Formula & Space group & System & Functional & Remark & Ionization energy [eV] \\
\hline
Zn$_{2}$Ca$_{2}$SiGe (11$\bar{2}$0) & P$\bar{6}$m2 & 8.4 Å film & r²SCAN & - & 3.7 \\
ordered Cd$_{0.5}$Hg$_{0.5}$Te & - & atomically thin sheet & HSE06 & - & 6.0 \\
PoSbBr & P3m1 & atomically thin sheet, 1 layer & rVV10 & doubtful & 6.5 \\
Mg3Hf2TiN6 & C2/m & (100) surface, 6.6 Å film & r²SCAN & - & 4.0 \\
alpha-PbO$_{2}$ (010) & - & 14.8 Å film & HSE06 & - & 8.4 \\
ordered Mg$_{0.5}$Cd$_{0.5}$Se (11$\bar{2}$0) & R$\bar{3}$m & 7.9 Å film & LDA & - & 5.3 \\
AuLiH$_{2}$ (11$\bar{2}$0) & R$\bar{3}$m & 11.0 Å film & optB86b-vdW & - & 5.0 \\
Na$_{3}$Sr$_{3}$Sb$_{2}$Bi (10$\bar{1}$0) & P$\bar{6}$2m & 7.1 Å film & HSEsol+SOC & - & 3.1 \\
TaNaOCl$_{4}$ & C2/m & atomically thin sheet, 1 layer & rev-vdW-DF2 & - & 7.9 \\
InZnAgSe$_{3}$ (010) & Cm & 8.3 Å film & BEEF-vdW & - & 5.8 \\
tetragonal double perovskite WZnSr$_{2}$O$_{6}$ (100) & - & 5.5 Å film & LDA & - & 4.9 \\
ordered PbSe$_{0.5}$Te$_{0.5}$ (100) & P4/nmm & 8.9 Å film & PBEsol & - & 4.6 \\
NiRuTa$_{2}$Si$_{2}$ (11$\bar{2}$0) & R3m & 4.1 Å film & SCAN+rVV10 & - & 4.4 \\
Al$_{3}$InAs$_{2}$Sb$_{2}$ (11$\bar{2}$0) & R3m & 8.5 Å film & HSE06 & - & 5.4 \\
BiMgBaH (11$\bar{2}$0) & P3m1 & 9.6 Å film & MS-PBEl & - & 4.1 \\
ZnNaKO$_{2}$ (001) & C2/c & 6.7 Å film & PBEsol & - & 3.8 \\